Calculated properties

1. peroxide defect formed by hole self-trapping (charge state +2) in amorphous In-Ga-Zn-O (In:Ga:Zn = 2:1:3), within a few Å of an O site at E_V, original bond distances 1.89/1.92/1.96 Å (Zn–O) and 2.11 Å (In–O): DFT-r2SCAN (remark: a learned potential made the glass; not checked against measurements, and a related check on crystals missed; a single hole may be bound too weakly; one site in one model) charge-state transition level (+1/+2) under the CBM 1.00 eV, charge-state transition level (+1/+2) referenced to the VBM 0.13 eV